Simulation summary

r²SCAN predicts that wurtzite AlN doped with 33.3% Sc on the cation sites (film orientation (0001), -3% biaxial strain, single quasi-random Al₃₂Sc₁₆N₄₈ supercell, mono-domain) (remark: not checked against measurements) has an e33 of 1.41 C m⁻², an e31 of -0.77 C m⁻², an e15 of -0.47 C m⁻² and an effective thin-film piezoelectric coefficient e31,f of -1.42 C m⁻².
DFT-LDA predicts that Si-substituted Pca2₁ HfO₂, 6.25% of cation sites ((111) film with εxx = εyy = 0% in the film plane, one quasirandom Hf₃₀Si₂O₆₄ supercell, monodomain, index 1 for the long axis, index 3 for the polarization direction relative to fluorite) (remark: not checked against measurements) has an e33 of -1.89 C m⁻², an e31 of -2.05 C m⁻², an e32 of -1.61 C m⁻², an e15 of -0.46 C m⁻² and an e24 of 0.95 C m⁻².
DFT-LDA gives wurtzite Al₀.₇₅Sc₀.₂₅N doped with 8.33% B on the cation sites (film orientation (0001), +2% biaxial strain, single quasi-random Al₃₂Sc₁₂B₄N₄₈ supercell, mono-domain) (remark: not checked against measurements) an e33 of 3.24 C m⁻², an e31 of -0.58 C m⁻², an e15 of -0.14 C m⁻² and an effective thin-film piezoelectric coefficient e31,f of -2.85 C m⁻².
r²SCAN gives wurtzite GaN with Li on 12.5% of the cation sites and Zr on 25% of the cation sites (stress-free, one quasi-random Ga30Zr12Li6N48 cell, single domain) (remark: not checked against measurements) an e33 of 2.65 C m⁻², an e31 of -0.47 C m⁻², an e15 of -0.20 C m⁻² and an effective thin-film piezoelectric coefficient e31,f of -2.12 C m⁻².
r2SCAN+rVV10 gives Zr-substituted Pca2₁ HfO₂, 75% of cation sites (fully relaxed, one Zr₂₄Hf₈O₆₄ special quasirandom structure (SQS), single-domain, x_1 along the long axis and x_3 along P, with P referenced to fluorite) (remark: not checked against measurements) an e33 of -1.59 C m⁻², an e31 of -1.63 C m⁻², an e32 of -1.77 C m⁻², an e15 of -0.25 C m⁻² and an e24 of 0.71 C m⁻².
DFT-LDA gives vacancy-compensated La-doped Pca2₁ HfO₂, La on 6.25% of cation sites and vacancies on 1.56% of O sites ((111) film with εxx = εyy = 0% in the film plane, one quasirandom Hf₃₀La₂O₆₃ supercell, monodomain, index 1 for the long axis, index 3 for the polarization direction relative to fluorite) (remark: not checked against measurements) an e33 of -1.49 C m⁻², an e31 of -1.26 C m⁻², an e32 of -1.39 C m⁻², an e15 of -0.18 C m⁻² and an e24 of 0.66 C m⁻².
DFT-LDA predicts that cation-codoped polar orthorhombic ZrO₂ containing Ba (6.25% of cation sites) and W (6.25% of cation sites) (fully relaxed, one Zr₂₈Ba₂W₂O₆₄ special quasirandom structure (SQS), single-domain, x_1 along the long axis and x_3 along P, with P referenced to fluorite) (remark: not checked against measurements; functionals disagree widely) has an e33 of -2.45 C m⁻².
r2SCAN+rVV10 predicts that (Mg, Nb)-codoped w-GaN with Mg on 4.17% and Nb on 2.08% of cation sites (zero external stress, random alloy modelled by one Ga₄₅Mg₂NbN₄₈ SQS, no domain walls) (remark: not checked against measurements) has an e33 of 0.86 C m⁻², an e31 of -0.44 C m⁻², an e15 of -0.30 C m⁻² and an effective thin-film piezoelectric coefficient e31,f of -0.67 C m⁻².
GGA-PBEsol predicts that vacancy-compensated Mg-doped Pca2₁ Hf₀.₅Zr₀.₅O₂, Mg on 6.25% of cation sites and vacancies on 3.12% of O sites ((001) film with εxx = εyy = 0% in the film plane, one quasirandom Hf₁₅Zr₁₅Mg₂O₆₂ supercell, monodomain, index 1 for the long axis, index 3 for the polarization direction relative to fluorite) (remark: not checked against measurements) has an e33 of -0.73 C m⁻², an e31 of -0.56 C m⁻², an e32 of -1.09 C m⁻², an e15 of 0.03 C m⁻² and an e24 of 0.77 C m⁻².
DFT-LDA predicts that vacancy-compensated Sc-doped Pca2₁ Hf₀.₅Zr₀.₅O₂, Sc on 6.25% of cation sites and vacancies on 1.56% of O sites ((111) film with εxx = εyy = -2% in the film plane, one quasirandom Hf₁₅Zr₁₅Sc₂O₆₃ supercell, monodomain, index 1 for the long axis, index 3 for the polarization direction relative to fluorite) (remark: not checked against measurements) has an e33 of -1.86 C m⁻², an e31 of -0.56 C m⁻², an e32 of -1.55 C m⁻², an e15 of -0.04 C m⁻² and an e24 of 0.79 C m⁻².
GGA-PBEsol predicts that (Zn, Hf)-codoped w-GaN with Zn on 16.7% and Hf on 16.7% of cation sites (zero external stress, random alloy modelled by one Ga₃₂Zn₈Hf₈N₄₈ SQS, no domain walls) (remark: not checked against measurements) has an e33 of 1.58 C m⁻², an e31 of -0.50 C m⁻², an e15 of -0.26 C m⁻² and an effective thin-film piezoelectric coefficient e31,f of -1.18 C m⁻².
r2SCAN+rVV10 predicts that cation-codoped polar orthorhombic ZrO₂ containing Ga (3.12% of cation sites) and Nb (3.12% of cation sites) (fully relaxed, one Zr₃₀GaNbO₆₄ special quasirandom structure (SQS), single-domain, x_1 along the long axis and x_3 along P, with P referenced to fluorite) (remark: not checked against measurements) has an e33 of -1.80 C m⁻², an e31 of -2.17 C m⁻², an e32 of -2.14 C m⁻², an e15 of -0.32 C m⁻² and an e24 of 0.79 C m⁻².